Crystal; Symmetry; Method; Result; observed
triclinic magnesium pyroborate; -; PBE0@PBE; calculated band gap 7.73 eV; -
2H-silicon carbide; P6₃mc, #186; WC; calculated smallest direct gap 3.854 eV; SiC (3C, F-43m): smallest direct gap = 6.0 eV (298 K)